{"compound": "hcp La (0001)", "space_group": "P6_3/mmc", "system": "9.1 Å film", "method": "r2SCAN+D3(BJ)", "remark": "doubtful: it includes the strain energy of another functional's geometry", "specific surface energy [J m⁻²]": 0.93}
{"compound": "D03 Mg3La (110)", "system": "5.3 Å film", "method": "r2SCAN", "remark": "doubtful: it includes the strain energy of another functional's geometry", "specific surface energy [J m⁻²]": 0.85}
{"compound": "HfNiSi (110)", "space_group": "F-43m", "system": "8.1 Å film", "method": "PET-OMat-S (machine-learned potential)", "specific surface energy [J m⁻²]": 2.22}
{"compound": "MgPbSSe (11-20)", "space_group": "R3m", "system": "8.1 Å film", "method": "PBE", "specific surface energy [J m⁻²]": 0.30}
{"compound": "RuCo2", "space_group": "P-3m1", "system": "(0001) surface, 18.7 Å film", "method": "PBE", "specific surface energy [J m⁻²]": 2.32}
{"compound": "VNbC2", "space_group": "P-6m2", "system": "(11-20) surface, 6.1 Å film", "method": "PBEsol", "specific surface energy [J m⁻²]": 3.24}
{"compound": "CdZnO2", "space_group": "Pmn21", "system": "(010) surface, 12.2 Å film", "method": "r2SCAN", "specific surface energy [J m⁻²]": 2.33}
{"compound": "C49 TiSi2 (100)", "space_group": "Cmcm", "system": "8.9 Å film", "method": "SevenNet-0 (machine-learned potential)", "specific surface energy [J m⁻²]": 1.51}